Calculated properties

crystal	symmetry	theory	reflectance (450 nm) [%]	reflectance (550 nm) [%]	reflectance (633 nm) [%]	reflectance (650 nm) [%]
Nb14MoSn	No. 123	r2SCAN	56	56	63	64
Sc2AgGa	Fm-3m	r2SCAN	41	46	47	47
La4NiIr3	No. 25	r2SCAN	57	59	58	58
HfNi2As	No. 194	r2SCAN	40	45	46	45
ZrRhGa	P63/mmc	r2SCAN	48	52	52	54
ScCuSn	No. 186	r2SCAN	46	53	60	59
YbNiIr	Imma	r2SCAN	51	59	66	67
Zn6Ga8Sn	R-3	r2SCAN	87	86	85	85
Pd4PtAu7	No. 164	r2SCAN	57	61	66	66
PdTeSe	No. 11	r2SCAN	69	70	69	68
Ba2MgZn3Si4	P-4m2	r2SCAN	53	47	45	45
Ta2Ru5SiB2	P4/mbm	r2SCAN	49	51	52	51